With PET-OMAD-S (machine-learned potential), we obtain for La2AgIn3 in P3m1 a V/N of 26.4 A^3/atom.
With DFT (PBEsol), we obtain for Pd3In2As in Cmc21 a V/N of 18.4 A^3/atom.
With SevenNet-l3i5 (machine-learned potential), we obtain for hafnium tantalum titanium oxide (Hf$_2$TaTiO$_8$) in C222, No. 21 a V/N of 13.5 A^3/atom.
With rev-vdW-DF2, we obtain for alpha-zirconium nitride iodide in Pmmn, No. 59 a V/N of 24.3 A^3/atom.